First-principles data

r²SCAN+U+rVV10 predicts that monoclinic potassium barium manganese chloride (KBaMnCl₅) (C2/c) has a site-resolved magnetic moment (Mn) of 4.34 μB.
r2SCAN predicts that monoclinic rubidium lithium cadmium oxide (RbLiCdO₂) (C2/m) has a volume per atom of 16.2 Å³ per atom.